First-principles data

When orthorhombic Ag1 Al1 Cu1 Pt1 in Pmmm, #47 (+2.25% shear strain between [010] and [100]) is calculated with MGGAC, the density of states within about 0.2 eV of the Fermi level is 0.351 states/eV per atom and the mean Fermi velocity is 7.565 10⁵ m/s. We ran vdW-DF2 on Rh2Ni in P-3m1 and found that its density of states within about 0.2 eV of the Fermi level is 1.669 states/eV per atom, its mean Fermi velocity is 3.356 10⁵ m/s, its spin polarisation near the Fermi level is -10.54 % and its largest spin moment on one atom is 0.286 μB. We ran r²SCAN on orthorhombic Co3 Fe3 Mn1 Pt1 in Pmm2, #25 (+2.4% biaxial strain in the (010) plane, other dimensions held) and found that its density of states within about 0.2 eV of the Fermi level is 0.583 states/eV per atom, its spin polarisation near the Fermi level is -53.18 %, its largest spin moment on one atom is 3.542 μB, its energy relative to the unstrained cell is 18.37 meV/atom and its mean in-plane stress, positive in tension is 9.159 GPa. We ran PBEsol on Zr6PdSe2 in P-62m (at 15 GPa) and found that its density of states within about 0.2 eV of the Fermi level is 0.543 states/eV per atom.